## Fe$_3$Ni$_{12}$Pd in P4/mmm, tetragonal
DFT (r2SCAN) results
net moment: 1.14 μB per atom

## Y$_4$TeSe$_2$S in P2/m, monoclinic
DFT (r2SCAN) results
interband ε2 (0.5 eV): 79
interband ε2 (0.75 eV): 26
interband ε2 (1 eV): 11
interband ε2 (1.25 eV): 10
interband ε2 (1.5 eV): 18
interband ε2 (2 eV): 7.7

## VRuRhGe in I-4m2, 99Ru Mössbauer spectrum
DFT (r2SCAN) results
isomer shift against Ru metal (Ru): -0.36 mm/s
quadrupole coupling (Ru): 0.23 mm/s
field gradient Vzz (Ru): 3.03 ×10²¹ V/m²
field gradient's asymmetry (Ru): 0.98

## TiTa2Ir3 in Cmmm
DFT (r2SCAN) results
remark: metallic, and in good metals electrons carry most of the heat
bulk over shear modulus: 2.70
longitudinal sound speed: 4.87 km/s
transverse sound speed: 2.43 km/s
mean sound speed: 2.72 km/s
Debye temperature: 325 K
minimum lattice thermal conductivity: 0.87 W/(m K)

## K$_2$AgNpO$_6$ in I4/mmm, tetragonal
r2SCAN+SOC results
remark: Its Ag is formally divalent, but has no moment here. Opposed spins weren't tried, and may lie lower and have a far wider gap, so this state and its values may be false
r2SCAN gap with the coupling: 0.79 eV

## SrNiNpS$_3$ in Cmcm, orthorhombic
DFT (r2SCAN) results
electron density of states mass: 0.53 m_e
effective density of conduction states at 300 K: 9.8e+18 per cm³
distance to the next conduction band of its spin: 0.45 eV
distance to the conduction bottom of the other spin: 0.90 eV
hole mass: 2.5 m_e
hole density of states mass: 2.1 m_e

## Rb$_3$RuH$_7$ in Fmm2, orthorhombic
hybrid DFT (HSE06) results
theoretical least direct gap: 4.01 eV
theoretical band gap with spin-orbit coupling: 3.95 eV

## Ba$_2$ScCmO$_6$ in Fm$\bar{3}$m, cubic
DFT (r2SCAN) results
site moments (Cm): 4.99 μB